Simulation summary

Formula & Space group & Case & Theory & Remark & Result \\
\hline
Al2SbAs & P-4m2 & N on Sb's site, an ordered alloy & r2SCAN+rVV10 & - & net atomic charge of N from Bader analysis, defect charge state 0 -2.46 e \\
bare hexagonal La2O3(0001) & - & ordered monolayer of the sulfonic acid C12H26O3S (R-SO3H → RSO3* + H*, R = dodecyl, H* on a surface anion), 2.99 molecules per nm², 2 per cell & rev-vdW-DF2 & not checked against measurements; includes a rearrangement of the surface & average reaction energy per adsorbate (uncoated surface and gas as reference, negative = favourable) -3.46 eV; energy change per unit area on reaction of the gas with the uncoated surface (negative if energy is released) -10.4 eV/nm² \\
clean Al(111) & - & ordered monolayer of the phosphonic acid C12H27O3P (R-PO(OH)2 → RPO3* + H2, R = dodecyl) & optB88-vdW on rev-vdW-DF2 geometries & not checked against measurements; a thicker slab binds a little more weakly; a small difference, which magnifies errors & differential reaction energy per molecule from 3.63 to 4.15 molecules/nm² (negative = favorable) -4.9 eV \\
AlN (hexagonal, P63mc) with 2.78% Pb occupancy on the Al site (1.3×10²¹ cm⁻³) & - & periodic array of neutral dopants, at the undoped r2SCAN lattice, no spin-orbit coupling & HSE06 on r2SCAN geometries & not checked against measurements & theoretical minority-spin in-gap impurity band centroid above the valence band edge 4.31 eV; theoretical minority-spin in-gap impurity band minimum (energy above the VBM) 4.11 eV; theoretical energy from the top of the valence band to the top of the minority-spin impurity band within the bandgap 4.39 eV; minority-spin (↓) in-gap IB filling 0.0 %; Pb character of the minority-spin in-gap impurity band 36 %; weight on the first coordination shell of Pb of the minority-spin impurity band (IB) within the bandgap 50 % \\
B1 lead selenide & - & point defect Zn_{Pb} & DD-RSH-CAM & - & nearest-neighbour Zn–Se distance, charge state 0 2.56 Å; Δr(Zn) from the lattice site, q = 0 0.62 Å \\
molybdenum disilicide (MoSi2) & I4/mmm, tetragonal & point defect V_{Si} & r2SCAN + transition-state theory with r2SCAN vibrations & this method missed its lab check on diffusion in compounds & log10 of the defect diffusivity in the basal plane in cm²/s at 300 °C -7.1 \\
near-interface Ga dangling bond (three N neighbours) with an extra H, SiO2 on GaN(1-100) & - & 0.7 Å into the GaN from interface 2 & HISS & one site in one model; a lower structure may be missing; a form with H as a separate proton is probably lower; not checked against measurements & hydrogen binding energy (positive when bound, relative to the free atom) for a charge-conserving reaction at q = 0 3.41 eV; binding energy of H in the p-type limit (E_F at the GaN VBM, free-atom reference, positive if bound) 0.08 eV \\
SiMe2(NMe2)2 adsorbed on hydroxylated wurtzite ZnO(0001), with 5.6 bridging OH per nm² & - & coverage 0.92 per nm², intact & rev-vdW-DF2//r2SCAN+rVV10 & not checked against measurements; the slab has an unscreened polarization field; a bond of the surface opens & binding energy to the surface (negative if bound) -0.99 eV \\
trivanadium silicide (V3Si) & Pm-3n, cubic & randomly distributed Si vacancies, 6.2 per 100 lattice sites, or 25% of the Si sites, begun with parallel moments & DFT-PBEsol & many defects may have changed form on relaxing & Fermi-level DOS per atom 1.2 states/(eV atom) \\
N5Ta4 & I4/m, tetragonal & migration of the Ru interstitial & DFT (r2SCAN) & - & net Bader charge of the Ru atom in the transition state 0.15 e; magnetic moment of Ru at the transition state 0 μ_B; saddle-point relaxation volume 17.0 Å3; shortest Ru-N interatomic distance at the saddle point 1.92 Å \\
elementary step CH3CH* → CH3* + CH* on Ti5Si3(0001) with mixed Si/Ti termination & - & - & rev-vdW-DF2 & the program warned about an electronic state & transition-state C–C bond length for the bond being broken 2.20 Å; modulus of the imaginary harmonic frequency of the transition structure on a rigid slab 386 cm⁻¹; zero-point energy contribution to the forward activation barrier -0.14 eV \\
the transition state of the gas-phase ligand exchange WH2Cp2 + TiCl4 → WHCp2Cl + TiHCl3 & - & singlet path & ωB97X-D3(BJ) & - & r(W–H) for the bond being broken 2.08 Å; Mayer bond order of the breaking W–H bond 0.18; r(Ti–Cl) for the bond being broken 2.35 Å; Mayer bond order of the breaking Ti–Cl bond 0.78; r(W–Cl) for the bond being formed 2.87 Å; MBO of the forming W–Cl bond 0.44 \\